Computed values

When a silicon-on-vanadium substitution (Si<sub>V</sub>) in scheelite VTmO<sub>4</sub> is calculated with the study of a defect (r²SCAN, against HSE06's band edges, with one trapped carrier's self-interaction removed), the E<sub>peak</sub> of the acceptor emission is 1.95 eV.